Simulation summary

single H adatom on the Mo(211) surface by transition-state theory on r2SCAN+rVV10 (remark: this method missed its lab check on barriers; the slab's magnetism may be an artefact) => rate per path of hopping in the easiest direction (25 °C) 3.5e+06 s⁻¹, rate per path of hopping in the easiest direction (100 °C) 7.3e+07 s⁻¹, rate per path of hopping in the easiest direction (250 °C) 2.4e+09 s⁻¹, rate per path of hopping in the easiest direction (400 °C) 1.7e+10 s⁻¹
single Ru adatom on Cu(100) covered by one pseudomorphic Zn layer by transition-state theory on RPBE with r2SCAN+rVV10's prefactor (remark: not checked against measurements; the adatom is metastable, as it's lower once it enters or rearranges the surface; the adatom is partly embedded, or the surface buckles under it; functionals disagree on its spin; the added element's arrangement is assumed) => rate per path of hopping in the easiest direction (25 °C) 43000 s⁻¹, rate per path of hopping in the easiest direction (100 °C) 1.7e+06 s⁻¹, rate per path of hopping in the easiest direction (250 °C) 1.1e+08 s⁻¹, rate per path of hopping in the easiest direction (400 °C) 1.1e+09 s⁻¹
single adsorbed Ir atom on Ir(111) with C coadsorbed at 0.25 ML by transition-state theory on RPBE with r2SCAN+rVV10's prefactor (remark: not checked against measurements; the added element's arrangement is assumed) => rate per path of hopping in the easiest direction (25 °C) 8.5e-15 s⁻¹, rate per path of hopping in the easiest direction (100 °C) 2e-09 s⁻¹, rate per path of hopping in the easiest direction (250 °C) 0.0027 s⁻¹, rate per path of hopping in the easiest direction (400 °C) 6.8 s⁻¹
a single Zr adatom on bare ZrN(100) by transition-state theory on rev-vdW-DF2 with r2SCAN+rVV10's prefactor (remark: the same calculation in r2SCAN+rVV10 missed its lab check on barriers; the program warned about an electronic state) => rate per path of hopping in the easiest direction (25 °C) 0.28 s⁻¹, rate per path of hopping in the easiest direction (100 °C) 110 s⁻¹, rate per path of hopping in the easiest direction (250 °C) 94000 s⁻¹, rate per path of hopping in the easiest direction (400 °C) 4e+06 s⁻¹